formula & symmetry & system & theory & remark & result & measured \\
\hline
Rb$_8$Cs$_6$Si$_4$Te$_3$F$_{24}$ & R$\bar{3}$m, no. 166 & (0001) facet & G0W0@r²SCAN, with the vacuum from r²SCAN & about 0.6 eV more on a face of like energy & G0W0 ionization potential 4.23 eV; electron affinity from one-shot GW 0.02 eV & - \\
Pb$_2$RbI$_5$ & I4/mcm, no. 140 & (001) facet, against: water & band alignment in G0W0 (on r²SCAN's bands) & about 1.4 eV more on a face of like energy & G0W0 ionization potential 6.25 eV; electron affinity from one-shot GW 2.94 eV; O₂/H₂O redox energy at pH 7 relative to the G0W0 quasiparticle VBM 1.00 eV & - \\
AlV(P2O7)2 & P21 & (001) surface & band alignment in G0W0 (on r²SCAN's bands) & a learned potential puts a cut that couldn't be used 0.16 J/m² lower & G0W0 ionization potential 10.65 eV; EA (G0W0, most stable surface) 7.36 eV & - \\
Cs4AuI3 & Im-3m & (110) surface, against: Si & band alignment in G0W0 (on r²SCAN's bands) & - & G0W0 ionization potential 6.16 eV; electron affinity from one-shot GW 1.07 eV; G₀W₀ quasiparticle conduction-band discontinuity at the lowest-energy face with respect to Si 3.55 eV; G₀W₀ hole barrier Φ$_h$ from Si at the lowest-energy surface 0.23 eV; quasiparticle barrier height min(Φ$_e$, Φ$_h$) from Si at the G_0W_0 level 0.23 eV & - \\
ordered Tl$_4$Al$_2$SiTe$_{1.5}$Se$_{5.5}$ & P1, no. 1 & (01$\bar{1}$) facet & band alignment in G0W0 (on r²SCAN's bands) & - & G0W0 ionization potential 5.25 eV; EA (G0W0, most stable surface) 2.85 eV & - \\
In5O5(OH)Cl4 & Cmc21 & (010) surface & band alignment in G0W0 (on r²SCAN's bands) & - & G0W0 ionization potential 9.20 eV; EA (G0W0, most stable surface) 5.21 eV & - \\
InN & Pm$\bar{3}$n, no. 223 & (110) facet & band alignment in G0W0 (on r²SCAN's bands) & - & G0W0 ionization potential 5.90 eV; EA (G0W0, most stable surface) 5.20 eV & InN (P63mc): electron affinity = 5.8 eV \\
LiTlBa$_2$Mg$_4$Cr$_2$O$_{24}$P$_4$ & R3, no. 146 & (0001) facet & band alignment in G0W0 (on r²SCAN's bands) & - & G0W0 ionization potential 10.64 eV; EA (G0W0, most stable surface) 5.47 eV & - \\
Cd$_3$TeS$_2$ & Fdd2, no. 43 & (010) facet & band alignment in G0W0 (on r²SCAN's bands) & - & G0W0 ionization potential 6.79 eV; EA (G0W0, most stable surface) 4.87 eV & - \\
WO$_3$ & Pnma, no. 62 & (010) facet & band alignment in G0W0 (on r²SCAN's bands) & - & G0W0 ionization potential 9.85 eV; EA (G0W0, most stable surface) 7.05 eV & WO3 (P21/c): electron affinity = 6.4 eV \\
GeSiO4 & P3121 & (01-12) surface & band alignment in G0W0 (on r²SCAN's bands) & - & G0W0 ionization potential 10.54 eV; EA (G0W0, most stable surface) 2.34 eV & - \\
La$_2$RbPS$_2$ & P$\bar{3}$m1, no. 164 & (0001) facet & band alignment in G0W0 (on r²SCAN's bands) & about 2.6 eV more on a face of like energy & G0W0 ionization potential 2.11 eV; EA (G0W0, most stable surface) 0.14 eV & - \\
LiTlBa$_2$Mg$_4$W$_2$O$_{24}$P$_4$ & C2/m, no. 12 & (100) facet & band alignment in G0W0 (on r²SCAN's bands) & - & G0W0 ionization potential 8.20 eV; EA (G0W0, most stable surface) 2.89 eV & - \\
TmLaP$_2$S$_2$ & Pnma, no. 62 & (001) facet, against: TiO2 & band alignment in G0W0 (on r²SCAN's bands) & 4f levels left out & G0W0 ionization potential 5.90 eV; electron affinity from one-shot GW 4.88 eV; G₀W₀ VBO for holes coming from rutile TiO$_2$ -2.26 eV; G₀W₀ limiting barrier height for carriers from rutile TiO$_2$ -2.26 eV & - \\
InAsO$_4$ & Cmcm, no. 63 & (112) facet & band alignment in G0W0 (on r²SCAN's bands) & - & G0W0 ionization potential 9.47 eV; EA (G0W0, most stable surface) 5.11 eV & - \\
Mo$_2$Bi$_5$O$_{11}$Cl$_5$ & P$\bar{1}$, no. 2 & (001) facet & band alignment in G0W0 (on r²SCAN's bands) & from the mean of two faces 0.3 eV apart & G0W0 ionization potential 9.53 eV; EA (G0W0, most stable surface) 6.04 eV & - \\